First-principles data

Calculations on TaNbSSe3 (P-3m1, no. 164) (under 8 GPa) with HSE06+D3(BJ) yield a theoretical energy band gap of 0.00 eV.
Calculations on NaYSSe (R3m, no. 160) (shear strain of +3% between the [0001] and [1-100] directions) with DFT-LDA yield a theoretical energy band gap of 1.81 eV.
Calculations on CdGe2Br6 (C2/m, no. 12) with HSE06 hybrid DFT yield a theoretical energy band gap of 3.31 eV.
With DFT (PBEsol), we obtain for Pt5Ag3 (Amm2, no. 38) a theoretical energy band gap of 0.00 eV.
With HSE06+D3(BJ), we obtain for C2HCl5 (Pnma, no. 62) (uniaxial strain ∥ [001]: +0.8%) a theoretical energy band gap of 6.07 eV.
With HSE06+D3, we obtain for C4H4Cl2HgN2O (P21/c) (at 1.5 GPa) a theoretical energy band gap of 3.90 eV.
Calculations on TiWS3Se (P3m1, no. 156) with LAK yield a theoretical energy band gap of 0.00 eV.
Calculations on PdZn8 (I4/mmm, no. 139) with DFT-LDA yield a theoretical energy band gap of 0.00 eV.
Calculations on Cd2Be2SSe3 (P3m1, no. 156) with HSE06 hybrid DFT yield a theoretical energy band gap of 2.17 eV.
With DFT (PBEsol), we obtain for Ru2Ni4CoCu (C222, no. 21) a theoretical energy band gap of 0.00 eV.
With DFT-LDA, we obtain for YHf2Al4 (I4/mmm, no. 139) (under biaxial strain of +0.8% in the (001) plane) a theoretical energy band gap of 0.00 eV.
With DFT (PBEsol), we obtain for Hg2Zn5S7 (I-4m2) (-3% biaxial strain in the (001) plane, other dimensions held) a theoretical energy band gap of 0.83 eV.
Calculations on LaLuCu2O6 (R32) with sX-LDA yield a theoretical energy band gap of 0.00 eV.
With rVV10, we obtain for C4N5S3 (P-1, no. 2) (under biaxial strain of -1% in the (100) plane) a theoretical energy band gap of 0.00 eV.
Calculations on BaMoW2Se3 (P2_1/m, no. 11) with DFT (PBEsol) yield a theoretical energy band gap of 0.00 eV.
Calculations on CsAuS2 (Cmcm, no. 63) with HSE06 hybrid DFT yield a theoretical energy band gap of 2.12 eV.
With r²SCAN+D3(BJ), we obtain for Ga2Al2NAs3 (P-4m2, no. 115) (+2.25% biaxial (001) strain at constant perpendicular cell length) a theoretical energy band gap of 0.84 eV.
With HSE06+D3(BJ), we obtain for CH3N3O2S (P-1, no. 2) a theoretical energy band gap of 5.61 eV.
Calculations on TiPt2S2Se4 (P3m1) with HSE06+D3(BJ) yield a theoretical energy band gap of 0.00 eV.
With sX-LDA, we obtain for CaLa2O4 (Fd-3m, no. 227) a theoretical energy band gap of 4.97 eV.
With rev-vdW-DF2, we obtain for VW3Se8 (Pmm2, no. 25) a theoretical energy band gap of 0.00 eV.
Calculations on C18H4Cl4As4S4 (P-1, no. 2) (under 1 GPa) with rVV10 yield a theoretical energy band gap of 0.73 eV.
Calculations on In2TeSe (P6_3mc, no. 186) with evGW0@r²SCAN yield a theoretical energy band gap of 1.13 eV.
With OFR2, we obtain for Pd5PbAs (P4/mmm, no. 123) a theoretical energy band gap of 0.00 eV.